DFT results

Formula, Symmetry, Functional, Result
NbRb2F6, P-3m1, DFT-r2SCAN, total magnetic moment per atom 0.00 μB per atom
Tl3Sr2PaTe6, C2/m, r²SCAN+rVV10, Sr-site Vzz 1.00 ×10²¹ V/m²; ηQ(Sr) 0.69; magnitude of the Sr quadrupole coupling constant 7.40 MHz; highest NQR transition frequency for Sr 1.18 MHz; Pa-site Vzz -5.56 ×10²¹ V/m²; ηQ(Pa) 0.85
HgAlTe2, I4/mcm, r²SCAN+rVV10, DOS(EF) (with SOC) 0.23 per eV per atom
ULiRbBr5, C2/c, r²SCAN+U, me* at 9° from c 2.0 m₀; me* at 9° from the (100) plane normal 6.3 m₀; electron effective mass along b 22 m₀
MnSr3Br8, C222, DFT-HSE06, max. abs. magnetic moment per Mn atom (within atomic spheres) 4.58 μB
Rh2YCa, P4/mmm, DFT-r2SCAN, "optical dielectric constant (real part, 633 nm) -5.5; imaginary permittivity ε″ at 633 nm 9.6"
KCs2F4, I4/mmm, DFT-r2SCAN, saturation magnetisation μ_0M_s 0.067 T; spin polarization at EF -100 %
BaPrAgSe2S, Cmcm, r²SCAN+rVV10 shifted to the HSE06 gap, refractive index n (λ → ∞) 2.54; clamped-ion dielectric permittivity ε(∞) 6.48; n at 589 nm 2.75; birefringence in the long-wavelength limit 0.058; 589 nm birefringence 0.085; direct-transition absorption onset at α = 1 × 10⁴ cm⁻¹ 2.56 eV